According to LAK, ordered TiRhSb0.75As0.25 [P-43m, #215] has a computed bandgap of 0.99 eV.